We ran PET-OMat-S (machine-learned potential) on hexagonal Fe3Sn (-1% [1-100] uniaxial strain) (remark: without LO-TO splitting) and found that its highest-frequency Γ mode without LO–TO splitting is 276 cm^-1.
When tetragonal AgAlSe2 (P42/m, #84) is calculated with DFT-PBEsol (remark: without LO-TO splitting), the highest-frequency Γ mode without LO–TO splitting is 426 cm^-1.
We ran DFT-PBEsol on L12 Ag3In (+1% uniaxial deformation along [111], cell otherwise fixed) (remark: without LO-TO splitting) and found that its highest-frequency Γ mode without LO–TO splitting is 154 cm^-1.
We ran DFT-PBEsol on TiNbMoAl (P4mm) (remark: without LO-TO splitting) and found that its highest-frequency Γ mode without LO–TO splitting is 312 cm^-1.
We ran DFT (r2SCAN) on In3Al2GaSb6 (P31m) (+1.5% biaxial strain in the (0001) plane, other dimensions held) (remark: without LO-TO splitting) and found that its highest-frequency Γ mode without LO–TO splitting is 295 cm^-1.
We ran hybrid DFT (HSE06) on monoclinic NaGaAs (C2/m, #12) (biaxial ε∥ = -2%, (001) plane) (remark: without LO-TO splitting) and found that its highest-frequency Γ mode without LO–TO splitting is 277 cm^-1.
When cubic TiNb2Ru (F-43m, #216) (P = 9 GPa) is calculated with hybrid DFT (HSE06) (remark: without LO-TO splitting), the highest-frequency Γ mode without LO–TO splitting is 281 cm^-1.
When tetragonal HfNi2Si2 (I4/mmm, #139) is calculated with DFT-PBEsol (remark: without LO-TO splitting), the highest-frequency Γ mode without LO–TO splitting is 518 cm^-1.